Calculated properties

With r2SCAN meta-GGA, we obtain for cubic Mg4TiSnO8 [F-43m, No. 216] (+1.5% shear strain between [110] and [001]) a mean NN distance of 1.945 angstrom, a min. Mg–1NN distance of 2.044 angstrom and a longest center-to-vertex distance in the Mg coordination polyhedron of 2.112 angstrom.
Calculations on cubic Na3SbS4 [I-43m, No. 217] (+4.5% shear strain between [001] and [110]) with GGA-PBEsol yield a mean NN distance of 2.551 angstrom and a min. Na–1NN distance of 2.868 angstrom.
Calculations on monoclinic ZrTa4C5 [C2/m, No. 12] (+2.4% biaxial strain in the (001) plane, other dimensions held) with GGA-PBE yield a mean NN distance of 2.253 angstrom, a min. Zr–1NN distance of 2.313 angstrom and a longest center-to-vertex distance in the Zr coordination polyhedron of 2.360 angstrom.
With GGA-PBEsol, we obtain for ScY2AlO6 [R3] (on the lattice of ScIn2AlO6) a mean NN distance of 1.972 angstrom and an average nearest-neighbor distance at the 6-coordinate Y site of 2.217 angstrom.
With GGA-PBE, we obtain for tetragonal SrCoSeO2 [P4/mmm, No. 123] (on the lattice of SrCoSO2) a mean NN distance of 2.212 angstrom and an average nearest-neighbor distance at the 2-coordinate Se site of 2.354 angstrom.
Calculations on trigonal ordered In0.25Ga0.75P [P3m1, No. 156] (on the lattice of InGa3As4) with r2SCAN meta-GGA yield a mean NN distance of 2.482 angstrom and an average nearest-neighbor distance at the 4-coordinate P site of 2.506 angstrom.
With r2SCAN meta-GGA, we obtain for a sheet of HfTiS4 (on the lattice of HfTiSe4) a mean NN distance of 2.492 angstrom, a height difference Δz between the highest and lowest atoms of 2.747 angstrom and an average nearest-neighbor distance at the 3-coordinate S site of 2.521 angstrom.
With GGA-PBEsol, we obtain for Li4NaF5 [I4/mmm] (on the lattice of Li4AgF5) a mean NN distance of 2.012 angstrom and an average nearest-neighbor distance at the 4-coordinate Na site of 2.221 angstrom.
With GGA-PBEsol, we obtain for RhNi2Cu2Al5 [Cm] (+3% shear strain between [001] and [010]) a mean NN distance of 2.418 angstrom, a min. Rh–1NN distance of 2.438 angstrom and a longest center-to-vertex distance in the Rh coordination polyhedron of 2.879 angstrom.
Calculations on ZrSSe [P-6m2] (on the lattice of MoSSe) with PBE+D3(BJ) yield a mean NN distance of 2.562 angstrom and an average nearest-neighbor distance at the 6-coordinate Zr site of 2.562 angstrom.
Calculations on a two-dimensional structure of Bi2Te3 with GGA-PBEsol yield a mean NN distance of 3.080 angstrom, a height difference Δz between the highest and lowest atoms of 7.500 angstrom, a unit-cell parameter a of 4.349 angstrom and an average nearest-neighbor distance at the 6-coordinate Bi site of 3.136 angstrom.
With GGA-PBEsol, we obtain for trigonal ZrWTi2N4 [P-3m1, No. 164] (+2.25% shear strain between [1-100] and [11-20]) a mean NN distance of 2.149 angstrom, a min. W–1NN distance of 2.191 angstrom and a longest center-to-vertex distance in the W coordination polyhedron of 2.195 angstrom.
Calculations on rhombohedral AuAgIn6 [R-3m, No. 166] (on the lattice of AuAgHg6) with GGA-PBE yield a mean NN distance of 2.927 angstrom and an average nearest-neighbor distance at the 6-coordinate In site of 3.052 angstrom.
With GGA-PBEsol, we obtain for monoclinic In4Ga2P3As3 [Cm, No. 8] (-1.5% biaxial strain in the (001) plane, other dimensions held) a mean NN distance of 2.469 angstrom, a min. In–1NN distance of 2.506 angstrom and a longest center-to-vertex distance in the In coordination polyhedron of 2.597 angstrom.
Calculations on TaNbC [P3m1] (+3% biaxial strain in the (11-20) plane, other dimensions held) with GGA-PBEsol yield a mean NN distance of 2.197 angstrom, a min. Ta–1NN distance of 2.192 angstrom and a longest center-to-vertex distance in the Ta coordination polyhedron of 2.224 angstrom.
Calculations on trigonal ordered GaSe0.75S0.25 [P3m1, No. 156] (+5.4% shear strain between [11-20] and [0001]) with PBE+D3(BJ) yield a mean NN distance of 2.441 angstrom, a min. Ga–1NN distance of 2.390 angstrom and a longest center-to-vertex distance in the Ga coordination polyhedron of 2.473 angstrom.
With DFT-LDA, we obtain for TaSi4C5 [R3m] (on the lattice of GeSi4C5) a mean NN distance of 1.871 angstrom and an average nearest-neighbor distance at the 4-coordinate Ta site of 2.022 angstrom.
Calculations on orthorhombic ordered In0.8Ga0.2P0.4As0.6 [Imm2, No. 44] (+3% biaxial strain in the (100) plane, other dimensions held) with GGA-PBE yield a mean NN distance of 2.629 angstrom, a min. In–1NN distance of 2.626 angstrom and a longest center-to-vertex distance in the In coordination polyhedron of 2.723 angstrom.
Calculations on trigonal CdMnSe2 [P3m1, No. 156] (on the lattice of CdZnSe2) with GGA-PBEsol yield a mean NN distance of 2.504 angstrom and an average nearest-neighbor distance at the 4-coordinate Mn site of 2.489 angstrom.
With GGA-PBEsol, we obtain for tetragonal InGa2N3 [I-4m2, No. 119] (+2% uniaxial strain along [001], other dimensions held) a mean NN distance of 2.003 angstrom, a min. N–1NN distance of 1.973 angstrom and a longest center-to-vertex distance in the N coordination polyhedron of 2.148 angstrom.
Calculations on rhombohedral Li2NbBiO6 [R-3, No. 148] (+1.5% uniaxial strain along [0001], other dimensions held) with GGA-PBEsol yield a mean NN distance of 1.988 angstrom, a min. Bi–1NN distance of 2.120 angstrom and a longest center-to-vertex distance in the Bi coordination polyhedron of 2.120 angstrom.
With GGA-PBE, we obtain for SrSnO3 [Pm-3m] (on the lattice of SrTiO3) a mean NN distance of 2.134 angstrom and an average nearest-neighbor distance at the 6-coordinate Sn site of 1.971 angstrom.
With GGA-PBE, we obtain for monoclinic PtPd2TiSi4 [Pm, No. 6] (on the lattice of PtPd2NiSi4) a mean NN distance of 2.440 angstrom and an average nearest-neighbor distance at the 10-coordinate Ti site of 2.645 angstrom.
Calculations on Al3P2As [I-4m2] (on the lattice of Ga3P2As) with DFT-LDA yield a mean NN distance of 2.358 angstrom and an average nearest-neighbor distance at the 4-coordinate Al site of 2.367 angstrom.